When L12 Pd3Sn (Pm-3m) (+0.75% biaxial strain in the (111) plane) is calculated with SG4, the strain energy is 1.653 meV atom⁻¹ and the average in-plane stress (tensile positive) is 2.249 GPa. When rhombohedral C1 S1 Sc2 (R3m) (under biaxial strain of +1% in the (0001) plane) is calculated with vdW-DF, the strain energy is 2.261 meV atom⁻¹ and the average in-plane stress (tensile positive) is 2.679 GPa. When rock-salt InN (Fm-3m) (-3% uniaxial strain along [110]) is calculated with r²SCAN, the strain energy is 10.98 meV atom⁻¹ and the uniaxial stress (tension positive) is -9.524 GPa. We ran EDIP (force field) on 2H-SiC ([11̄00], [0001] shear strain component = +3%) and found that its strain energy is 4.124 meV atom⁻¹ and its τ is 4.219 GPa. When γ-H4NBr (P4/nmm) (+0.75% uniaxial strain along [100]) is calculated with rVV10, the strain energy is 0.043 meV atom⁻¹ and the uniaxial stress (tension positive) is 0.174 GPa. We ran r²SCAN on NaLiCdO2 (C2/m) (+2.25% biaxial strain in the (001) plane) and found that its strain energy is 5.027 meV atom⁻¹ and its average in-plane stress (tensile positive) is 2.711 GPa. When monoclinic Cl1 Hf1 S2 Tl1 (P2₁/m) (-1.5% [010] uniaxial strain) is calculated with r²SCAN, the strain energy is 1.686 meV atom⁻¹ and the uniaxial stress (tension positive) is -1.360 GPa. When tetragonal ordered Mg₀.₅Zn₀.₅O (P4/nmm) (+3% [100] uniaxial strain) is calculated with PET-OMAD-S (machine-learned potential), the strain energy is 6.296 meV atom⁻¹ and the uniaxial stress (tension positive) is 6.689 GPa.